## Sr2WO5 in Pnma
HSE06 results
volume: 13.7 Å³/atom

## TaRhGa in P6_3/mmc, hexagonal
r2SCAN results
calculated E_gap: 0.00 eV

## michenerite (BiPdTe)
r2SCAN+rVV10 results
bulk modulus: 85 GPa

## ScFe4Al8 in I4/mmm, tetragonal
r2SCAN results
bulk modulus: 123 GPa

## Ag16Hg7RuSi8O32 in P1
r2SCAN results
ΔEf: -1.23 eV per atom

## InSnSb (02-21) surface in P3m1, trigonal
RPBE results
remark: perhaps lowered by a distortion
E_surf: 0.21 J m-2

## zincblende BAs
HSEsol results
net magnetization: 0.00 μB/atom

## Sc2Co3Ge5 in Cmc21
r2SCAN results
bulk modulus: 134 GPa